Crystal  Symmetry  System  Theory  E_strained − E_unstrained [meV per atom]  Half-trace of the in-plane stress tensor (compression negative) [GPa]
monoclinic molybdenum diselenide (MoSe2)  P21/m, #11  biaxially strained by -1.2% in the (001) plane  rev-vdW-DF2  3.604  -2.233